Simulation summary

## tetragonal Ba2CaPt4Sb3 in P-4m2
r2SCAN+rVV10 results
antimony 5p occupation number per atom: 3.8
occupied Sb 5p band centre relative to EF: -3.66 eV

## orthorhombic BaCaMgBi2 in Cmc2_1
r2SCAN+rVV10 results
barium 5p occupation number per atom: 6.0
mean energy of the filled barium 5p states measured from the valence band edge: -14.07 eV
bismuth 6s occupation number per atom: 1.8
mean energy of the filled bismuth 6s states measured from the valence band edge: -10.45 eV
bismuth 6p occupation number per atom: 4.9
mean energy of the filled bismuth 6p states measured from the valence band edge: -1.87 eV

## hexagonal LaMgAl in P-62m
DFT-r2SCAN results
lanthanum 5d occupation number per atom: 2.3
occupied La 5d band centre relative to EF: -1.61 eV
lanthanum 4f occupation number per atom: 0.1
occupied La 4f band centre relative to EF: -1.02 eV
aluminum 3p occupation number per atom: 2.8
occupied Al 3p band centre relative to EF: -1.46 eV

## tetragonal LaRh2Sb2 in P4/nmm
DFT-r2SCAN results
lanthanum 5d occupation number per atom: 2.2
occupied La 5d band centre relative to EF: -2.45 eV
lanthanum 4f occupation number per atom: 0.2
occupied La 4f band centre relative to EF: -1.77 eV
rhodium 4d occupation number per atom: 8.5
occupied Rh 4d band centre relative to EF: -2.70 eV

## LaMgRhSn2 in P4/nmm
DFT-r2SCAN results
lanthanum 5d occupation number per atom: 2.1
occupied La 5d band centre relative to EF: -2.17 eV
lanthanum 4f occupation number per atom: 0.2
occupied La 4f band centre relative to EF: -1.41 eV
rhodium 4d occupation number per atom: 8.5
occupied Rh 4d band centre relative to EF: -2.37 eV

## trigonal BaInMoF6 in P-3
r2SCAN+U results
molybdenum 4d occupation number per atom: 3.9
mean energy of the filled molybdenum 4d states measured from the valence band edge: -2.69 eV
fluorine 2p occupation number per atom: 5.7
mean energy of the filled fluorine 2p states measured from the valence band edge: -4.47 eV

## Ba2Cu2AsP in P-6m2
DFT-r2SCAN results
barium 5p occupation number per atom: 6.0
occupied Ba 5p band centre relative to EF: -13.81 eV
copper 3d occupation number per atom: 9.8
occupied Cu 3d band centre relative to EF: -3.06 eV
arsenic 4s occupation number per atom: 1.7
occupied As 4s band centre relative to EF: -10.71 eV

## triclinic C13H15NO5S in P-1
r2SCAN+rVV10 results
nitrogen 2p occupation number per atom: 3.4
mean energy of the filled nitrogen 2p states measured from the valence band edge: -4.58 eV
sulfur 3p occupation number per atom: 1.5
mean energy of the filled sulfur 3p states measured from the valence band edge: -7.39 eV

## tetragonal GaAl8 in I4/mmm
DFT-r2SCAN results
gallium 4s occupation number per atom: 1.2
occupied Ga 4s band centre relative to EF: -5.81 eV
gallium 4p occupation number per atom: 2.1
occupied Ga 4p band centre relative to EF: -4.46 eV
aluminum 3p occupation number per atom: 2.0
occupied Al 3p band centre relative to EF: -4.60 eV

## trigonal KAgTeBr6 in P312
r2SCAN+rVV10 results
tellurium 5p occupation number per atom: 2.8
bromine 4p occupation number per atom: 5.4
mean energy of the filled bromine 4p states measured from the valence band edge: -2.08 eV

## triclinic YVSe2S2 in P-1
r2SCAN+rVV10 results
yttrium 4d occupation number per atom: 1.8
vanadium 3d occupation number per atom: 3.7
mean energy of the filled vanadium 3d states measured from the valence band edge: -2.52 eV
selenium 4p occupation number per atom: 4.4
mean energy of the filled selenium 4p states measured from the valence band edge: -1.97 eV
sulfur 3p occupation number per atom: 4.5

## hexagonal ScIrSn in P6_3/mmc
DFT-r2SCAN results
tin 5p occupation number per atom: 2.9
occupied Sn 5p band centre relative to EF: -3.67 eV

## tetragonal NdMnAsO in P4/nmm
DFT-r2SCAN results
neodymium 5d occupation number per atom: 1.4
mean energy of the filled neodymium 5d states measured from the valence band edge: -4.08 eV
manganese 3d occupation number per atom: 5.5
mean energy of the filled manganese 3d states measured from the valence band edge: -2.98 eV
arsenic 4s occupation number per atom: 1.7
mean energy of the filled arsenic 4s states measured from the valence band edge: -10.90 eV

## orthorhombic Cs3WH7 in Fmm2
DFT-r2SCAN results
cesium 5p occupation number per atom: 6.0
mean energy of the filled cesium 5p states measured from the valence band edge: -9.13 eV
tungsten 5d occupation number per atom: 4.9
mean energy of the filled tungsten 5d states measured from the valence band edge: -1.79 eV
hydrogen 1s occupation number per atom: 1.4
mean energy of the filled hydrogen 1s states measured from the valence band edge: -2.73 eV

## monoclinic CrCo5 in C2/m
DFT-r2SCAN results
chromium 3d occupation number per atom: 5.0
occupied Cr 3d band centre relative to EF: -2.89 eV
cobalt 3d occupation number per atom: 7.8
occupied Co 3d band centre relative to EF: -2.91 eV

## monoclinic NaV3O7 in C2
r2SCAN+U results
vanadium 3d occupation number per atom: 2.9
mean energy of the filled vanadium 3d states measured from the valence band edge: -4.32 eV
oxygen 2p occupation number per atom: 4.8
mean energy of the filled oxygen 2p states measured from the valence band edge: -4.08 eV